Pd4NiIr [Amm2], -1.5% biaxial strain in the (001) plane by MACE-MPA-0 (machine-learned potential) → atomic volume 14.3 Å³ per atom